Simulation summary

Crystal; Space group; Case; Theory; Remark; Log10 of the permeability in atoms/(m s) (100 °C); Log10 of the permeability in atoms/(m s) (400 °C); Log10 of the permeability in atoms/(m s) (800 °C)
TiC; Fm-3m; F diffusing interstitially, F replacing C at rest, the C atom kicked out, gas reference HF and H2 at 1 bar each, dilute, no compounds formed; RPBE + harmonic transition-state theory on rescaled r2SCAN geometries and vibrations; "not checked against measurements; one saddle of the network is mostly a move of host atoms, with an assumed prefactor; a lower path may have been missed"; -63.1; -26.6; -9.6